First-principles data

- wurtzite GaN, Li-Mn pair (Li(Ga)–Mn(Ga)), charge -2, spin 2, about Cs symmetry, nucleus: Mn with 4 N at 1.85 to 2.04 Å, part of the defect and with the most spin: PBEsol on HSE06 geometries (remark: not checked against measurements) quadrupole coupling eQVzz/h of ⁵⁵Mn -4.25 MHz